Calculated properties

Task: estimate the r2SCAN meta-GGA result for La6Mg2FeCo (R3m).
Answer: CIE L* 79, CIELAB a* -4, b* 6 and CIE 1976 a,b chroma 8

Q: What does r2SCAN meta-GGA give for Ta2NbCr (P4/mmm)?
A: The CIE L* is 78, the CIELAB a* is 1, the b* is 0.00 and the CIE 1976 a,b chroma is 2.

Q: What does r2SCAN meta-GGA give for CaYZn2 (Fm-3m)?
A: The CIE L* is 74, the CIELAB a* is 0.00, the b* is -5 and the CIE 1976 a,b chroma is 5.

Task: estimate the r2SCAN meta-GGA result for Ti3C2P (P63/mmc).
Answer: CIE L* 77, CIELAB a* 4, b* 2 and CIE 1976 a,b chroma 4